Simulation summary

With SevenNet-0 (machine-learned potential), we obtain for La6GeAs2 (Amm2) a lowest optical phonon frequency at Γ (imaginary shown as negative) of 32.51 cm^-1.

Calculations on Y₄SeTe₂ (R3̄m) with MACE-MPA-0 (machine-learned potential) yield a lowest optical phonon frequency at Γ (imaginary shown as negative) of 59.29 cm^-1.

With DFT-PBEsol, we obtain for FeHf₂Si₂ (Immm) a lowest optical phonon frequency at Γ (imaginary shown as negative) of 135.4 cm^-1.

With r2SCAN+D3(BJ), we obtain for C10H6S2 (P-1) a lowest optical phonon frequency at Γ (imaginary shown as negative) of 36.29 cm^-1.

Calculations on CdHg₂SSe₂ (Imm2) with Stillinger-Weber (force field) yield a lowest optical phonon frequency at Γ (imaginary shown as negative) of 59.28 cm^-1.

Calculations on LaPt₂SbAs (P4/nmm) with PET-OMat-S (machine-learned potential) yield a lowest optical phonon frequency at Γ (imaginary shown as negative) of -47.39 cm^-1.

With SevenNet-0 (machine-learned potential), we obtain for NaNiTl₂F₆ (I4/mmm) (remark: doubtful) a lowest optical phonon frequency at Γ (imaginary shown as negative) of -94.89 cm^-1.

With DFT-PBEsol, we obtain for ZrNbC₂ (P3̄m1) a lowest optical phonon frequency at Γ (imaginary shown as negative) of 102.3 cm^-1.

Calculations on Sr₂CaMgCl₈ (Cmmm) with MACE-MPA-0 (machine-learned potential) yield a lowest optical phonon frequency at Γ (imaginary shown as negative) of 20.28 cm^-1.

Calculations on CuAgSb2Se4 (Pmn21) with MACE-MPA-0 (machine-learned potential) yield a lowest optical phonon frequency at Γ (imaginary shown as negative) of 16.35 cm^-1.

Calculations on Pt₂PSb₂Cl (P2₁) with PET-OMat-S (machine-learned potential) yield a lowest optical phonon frequency at Γ (imaginary shown as negative) of 23.54 cm^-1.

Calculations on Ag₂VCl₅Br (I4mm) with PET-OMat-S (machine-learned potential) yield a lowest optical phonon frequency at Γ (imaginary shown as negative) of -84.17 cm^-1.

With MACE-MPA-0 (machine-learned potential), we obtain for BaLaFeHfO₆ (I4̄) (remark: not the ground state) a lowest optical phonon frequency at Γ (imaginary shown as negative) of -98.55 cm^-1.

With DFT-r2SCAN, we obtain for β-uranium disilicide (+2% biaxial strain parallel to (101̄0)) a lowest optical phonon frequency at Γ (imaginary shown as negative) of 157.9 cm^-1.

Calculations on FePd₂Co₂Pt₄ (Cm) with EAM (force field) yield a lowest optical phonon frequency at Γ (imaginary shown as negative) of 70.73 cm^-1.

With DFT-r2SCAN, we obtain for Pb₃Sn₂ZnS₆ (C2/m) a lowest optical phonon frequency at Γ (imaginary shown as negative) of -102.2 cm^-1.

With SevenNet-0 (machine-learned potential), we obtain for Ge₂Hg₂STe₃ (P4/mmm) a lowest optical phonon frequency at Γ (imaginary shown as negative) of -90.52 cm^-1.

Calculations on Cd₅Ir₆Al (Immm) with PET-OMat-S (machine-learned potential) yield a lowest optical phonon frequency at Γ (imaginary shown as negative) of 29.76 cm^-1.

With PET-OMat-S (machine-learned potential), we obtain for Y4Au2InGa (R-3m) a lowest optical phonon frequency at Γ (imaginary shown as negative) of 21.48 cm^-1.

Calculations on Zr₆FeCd₅ (Immm) with SevenNet-l3i5 (machine-learned potential) yield a lowest optical phonon frequency at Γ (imaginary shown as negative) of -38.31 cm^-1.

Calculations on Ti₂Cr₂C₃ (R3m) with MACE-MPA-0 (machine-learned potential) yield a lowest optical phonon frequency at Γ (imaginary shown as negative) of 106.9 cm^-1.

Calculations on Mo2SSe3 (P3m1) (-3% biaxial strain in the (0001) plane) with PET-OMat-S+D3(BJ) (machine-learned potential) yield a lowest optical phonon frequency at Γ (imaginary shown as negative) of 26.43 cm^-1.

Calculations on CrRu₂Ir₆ (C2/m) with DFT-PBEsol yield a lowest optical phonon frequency at Γ (imaginary shown as negative) of 102.5 cm^-1.

Calculations on Pt16ZrBi (C2/m) with PET-OMat-S (machine-learned potential) yield a lowest optical phonon frequency at Γ (imaginary shown as negative) of 60.08 cm^-1.

Calculations on Hf3Cr2C4N (R3m) with MACE-MPA-0 (machine-learned potential) yield a lowest optical phonon frequency at Γ (imaginary shown as negative) of 71.72 cm^-1.

Calculations on Sn₂HfO₄ (P4₂/mbc) with r2SCAN+D3(BJ)-ATM yield a lowest optical phonon frequency at Γ (imaginary shown as negative) of 49.61 cm^-1, an orientationally averaged electronic relative permittivity εr,∞ of 4.992 and a static refractive index n(0) averaged over directions of 2.234.

Calculations on La₂RuTiO₆ (P4/mmm) with DFT-PBEsol yield a lowest optical phonon frequency at Γ (imaginary shown as negative) of -211.8 cm^-1.

Calculations on Sc5PdSn4 (P4/mmm) with PET-OMAD-S (machine-learned potential) yield a lowest optical phonon frequency at Γ (imaginary shown as negative) of 37.79 cm^-1.

With DFT-PBEsol, we obtain for TiMnRh₂ (P4/mmm) (remark: not the ground state) a lowest optical phonon frequency at Γ (imaginary shown as negative) of 147.4 cm^-1.

Calculations on K₂TeCl₄I₂ (I4/mmm) with PET-OMat-S (machine-learned potential) yield a lowest optical phonon frequency at Γ (imaginary shown as negative) of -50.81 cm^-1.

With PET-OMAD-S (machine-learned potential), we obtain for MgPd₆In (P4/mmm) a lowest optical phonon frequency at Γ (imaginary shown as negative) of 91.06 cm^-1.

With PET-OMat-S (machine-learned potential), we obtain for IrSn₈ (P6̄2m) a lowest optical phonon frequency at Γ (imaginary shown as negative) of 30.12 cm^-1.